DFT-r2SCAN gives WCoNi2 (I-4m2, tetragonal) an imaginary part of the dielectric constant due to interband transitions at 3 eV of 36 and an imaginary part of the dielectric constant due to interband transitions at 5 eV of 9.1. DFT-r2SCAN predicts that Ag3Au4Al2 (C2/m, monoclinic) has an imaginary part of the dielectric constant due to interband transitions at 3 eV of 7.4 and an imaginary part of the dielectric constant due to interband transitions at 5 eV of 3.8. r²SCAN+rVV10 gives BaTiSe2S (P4/mmm) an imaginary part of the dielectric constant due to interband transitions at 0.5 eV of 3.5, an imaginary part of the dielectric constant due to interband transitions at 0.75 eV of 8.0, an imaginary part of the dielectric constant due to interband transitions at 1 eV of 11, an imaginary part of the dielectric constant due to interband transitions at 1.25 eV of 10, an imaginary part of the dielectric constant due to interband transitions at 1.5 eV of 12 and an imaginary part of the dielectric constant due to interband transitions at 2 eV of 22. DFT-r2SCAN gives FeCo4Zn (Cmmm, orthorhombic) an imaginary part of the dielectric constant due to interband transitions at 3 eV of 16 and an imaginary part of the dielectric constant due to interband transitions at 5 eV of 4.6. DFT-r2SCAN predicts that Ru3AuAl4 (Pmmm, orthorhombic) has an imaginary part of the dielectric constant due to interband transitions at 0.5 eV of 23, an imaginary part of the dielectric constant due to interband transitions at 0.75 eV of 18, an imaginary part of the dielectric constant due to interband transitions at 1 eV of 13, an imaginary part of the dielectric constant due to interband transitions at 1.25 eV of 13, an imaginary part of the dielectric constant due to interband transitions at 1.5 eV of 12 and an imaginary part of the dielectric constant due to interband transitions at 2 eV of 16. DFT-r2SCAN predicts that LaBi2RuO8 (Cmmm, orthorhombic) has an imaginary part of the dielectric constant due to interband transitions at 0.5 eV of 11, an imaginary part of the dielectric constant due to interband transitions at 0.75 eV of 12, an imaginary part of the dielectric constant due to interband transitions at 1 eV of 6.5, an imaginary part of the dielectric constant due to interband transitions at 1.25 eV of 3.1, an imaginary part of the dielectric constant due to interband transitions at 1.5 eV of 2.0 and an imaginary part of the dielectric constant due to interband transitions at 2 eV of 3.4. r²SCAN+rVV10 predicts that SrAu2As4 (Fddd, orthorhombic) has an imaginary part of the dielectric constant due to interband transitions at 0.5 eV of 0.00, an imaginary part of the dielectric constant due to interband transitions at 0.75 eV of 0.99, an imaginary part of the dielectric constant due to interband transitions at 1 eV of 2.0, an imaginary part of the dielectric constant due to interband transitions at 1.25 eV of 2.6, an imaginary part of the dielectric constant due to interband transitions at 1.5 eV of 3.9 and an imaginary part of the dielectric constant due to interband transitions at 2 eV of 9.9. DFT-r2SCAN gives Sc4C2SbSe (P-6m2, hexagonal) an imaginary part of the dielectric constant due to interband transitions at 0.5 eV of 7.5, an imaginary part of the dielectric constant due to interband transitions at 0.75 eV of 33, an imaginary part of the dielectric constant due to interband transitions at 1 eV of 11, an imaginary part of the dielectric constant due to interband transitions at 1.25 eV of 9.3, an imaginary part of the dielectric constant due to interband transitions at 1.5 eV of 11 and an imaginary part of the dielectric constant due to interband transitions at 2 eV of 12. DFT-r2SCAN predicts that Y2RhAl4Ge2 (I4/mmm, tetragonal) has an imaginary part of the dielectric constant due to interband transitions at 0.5 eV of 23, an imaginary part of the dielectric constant due to interband transitions at 0.75 eV of 24, an imaginary part of the dielectric constant due to interband transitions at 1 eV of 21, an imaginary part of the dielectric constant due to interband transitions at 1.25 eV of 21, an imaginary part of the dielectric constant due to interband transitions at 1.5 eV of 18 and an imaginary part of the dielectric constant due to interband transitions at 2 eV of 14. DFT-r2SCAN gives Nb2PdIn (Pmma) an imaginary part of the dielectric constant due to interband transitions at 0.5 eV of 84, an imaginary part of the dielectric constant due to interband transitions at 0.75 eV of 61, an imaginary part of the dielectric constant due to interband transitions at 1 eV of 46, an imaginary part of the dielectric constant due to interband transitions at 1.25 eV of 33, an imaginary part of the dielectric constant due to interband transitions at 1.5 eV of 26 and an imaginary part of the dielectric constant due to interband transitions at 2 eV of 21. DFT-r2SCAN predicts that Ti2AlSn (I-4m2) has an imaginary part of the dielectric constant due to interband transitions at 3 eV of 13 and an imaginary part of the dielectric constant due to interband transitions at 5 eV of 13. DFT-r2SCAN gives Mg2Ru5AlP2 (P4/mbm, tetragonal) an imaginary part of the dielectric constant due to interband transitions at 3 eV of 9.2 and an imaginary part of the dielectric constant due to interband transitions at 5 eV of 7.1. DFT-r2SCAN gives Sr2ZnSn2 (C2/m, monoclinic) an imaginary part of the dielectric constant due to interband transitions at 3 eV of 15 and an imaginary part of the dielectric constant due to interband transitions at 5 eV of 4.8. DFT-r2SCAN predicts that Dy2CoGa8 (P4/mmm, tetragonal) has an imaginary part of the dielectric constant due to interband transitions at 3 eV of 19 and an imaginary part of the dielectric constant due to interband transitions at 5 eV of 7.0. DFT-r2SCAN predicts that Sn2TaNbS4 (P-6m2, hexagonal) has an imaginary part of the dielectric constant due to interband transitions at 0.5 eV of 24, an imaginary part of the dielectric constant due to interband transitions at 0.75 eV of 8.5, an imaginary part of the dielectric constant due to interband transitions at 1 eV of 13, an imaginary part of the dielectric constant due to interband transitions at 1.25 eV of 9.2, an imaginary part of the dielectric constant due to interband transitions at 1.5 eV of 9.0 and an imaginary part of the dielectric constant due to interband transitions at 2 eV of 9.4. r²SCAN+rVV10 gives SrLa2MgN (P4/mmm, tetragonal) an imaginary part of the dielectric constant due to interband transitions at 0.5 eV of 51, an imaginary part of the dielectric constant due to interband transitions at 0.75 eV of 36, an imaginary part of the dielectric constant due to interband transitions at 1 eV of 13, an imaginary part of the dielectric constant due to interband transitions at 1.25 eV of 8.5, an imaginary part of the dielectric constant due to interband transitions at 1.5 eV of 16 and an imaginary part of the dielectric constant due to interband transitions at 2 eV of 13. DFT-r2SCAN gives TiMoZn4 (F-43m, cubic) an imaginary part of the dielectric constant due to interband transitions at 3 eV of 16 and an imaginary part of the dielectric constant due to interband transitions at 5 eV of 9.2. DFT-r2SCAN predicts that SmGa6 (P4/nbm) has an imaginary part of the dielectric constant due to interband transitions at 3 eV of 28 and an imaginary part of the dielectric constant due to interband transitions at 5 eV of 6.3. DFT-r2SCAN predicts that LaIrP2 (R-3m) has an imaginary part of the dielectric constant due to interband transitions at 3 eV of 16 and an imaginary part of the dielectric constant due to interband transitions at 5 eV of 11. DFT-r2SCAN gives Pd3Bi2As (Cmc2_1, orthorhombic) an imaginary part of the dielectric constant due to interband transitions at 3 eV of 12 and an imaginary part of the dielectric constant due to interband transitions at 5 eV of 7.4. DFT-r2SCAN gives SrPdGaSi2 (I-4m2, tetragonal) an imaginary part of the dielectric constant due to interband transitions at 3 eV of 18 and an imaginary part of the dielectric constant due to interband transitions at 5 eV of 7.5. DFT-r2SCAN predicts that RuRh2PtGa4 (R-3m, rhombohedral) has an imaginary part of the dielectric constant due to interband transitions at 3 eV of 12 and an imaginary part of the dielectric constant due to interband transitions at 5 eV of 6.3. DFT-r2SCAN gives Zr3Co2Zn3 (P-62m, hexagonal) an imaginary part of the dielectric constant due to interband transitions at 0.5 eV of 88, an imaginary part of the dielectric constant due to interband transitions at 0.75 eV of 60, an imaginary part of the dielectric constant due to interband transitions at 1 eV of 39, an imaginary part of the dielectric constant due to interband transitions at 1.25 eV of 26, an imaginary part of the dielectric constant due to interband transitions at 1.5 eV of 26 and an imaginary part of the dielectric constant due to interband transitions at 2 eV of 24. DFT-r2SCAN gives Ta2CuZn (P4mm, tetragonal) an imaginary part of the dielectric constant due to interband transitions at 3 eV of 16 and an imaginary part of the dielectric constant due to interband transitions at 5 eV of 15.